{"compound": "orthorhombic Be4PoSe3", "space_group": "Pmn2_1", "method": "r²SCAN+rVV10", "magnetic moment per atom [μB/atom]": 0.00}
{"compound": "orthorhombic Ti5N6", "space_group": "Cmmm", "method": "r2SCAN meta-GGA", "magnetic moment per atom [μB/atom]": 0.00}